Calculated properties

DFT-r2SCAN run on La4AgN in Pmmn finished: electrons per atom (filled shells, N 2p) = 3.8, band centre from the Fermi level (filled shells, N 2p) = -3.28 eV
DFT-r2SCAN run on Ir8MgSr3 in R3m finished: electrons per atom (filled shells, Ir 5d) = 8.1, band centre from the Fermi level (filled shells, Ir 5d) = -2.63 eV
DFT-r2SCAN run on GaZn2La in P63/mmc finished: electrons per atom (filled shells, Ga 4s) = 1.4, band centre from the Fermi level (filled shells, Ga 4s) = -6.72 eV, electrons per atom (filled shells, Ga 4p) = 3.1, band centre from the Fermi level (filled shells, Ga 4p) = -2.55 eV
r2SCAN+rVV10 run on C16H12F3NO4S in P-1 finished: electrons per atom (filled shells, N 2p) = 3.6, band centre from the valence band top (filled shells, N 2p) = -5.70 eV, electrons per atom (filled shells, S 3p) = 1.6, band centre from the valence band top (filled shells, S 3p) = -7.42 eV, electrons per atom (filled shells, F 2p) = 5.3, band centre from the valence band top (filled shells, F 2p) = -6.08 eV
DFT-r2SCAN run on PbAgTm in P-62m finished: electrons per atom (filled shells, Pb 6p) = 3.3, band centre from the Fermi level (filled shells, Pb 6p) = -2.74 eV
DFT-r2SCAN run on Sn3Pd12Cr in P4/mmm finished: electrons per atom (filled shells, Sn 5p) = 2.4, band centre from the Fermi level (filled shells, Sn 5p) = -4.35 eV
r2SCAN+rVV10 run on Sn4As3 in R-3m finished: electrons per atom (filled shells, Sn 5s) = 1.6, band centre from the Fermi level (filled shells, Sn 5s) = -6.57 eV, electrons per atom (filled shells, Sn 5p) = 2.1, electrons per atom (filled shells, As 4s) = 1.6, band centre from the Fermi level (filled shells, As 4s) = -10.89 eV, electrons per atom (filled shells, As 4p) = 3.6
DFT-r2SCAN run on Ga4Rh5Ta in P4/mmm finished: electrons per atom (filled shells, Ga 4p) = 2.1, band centre from the Fermi level (filled shells, Ga 4p) = -4.83 eV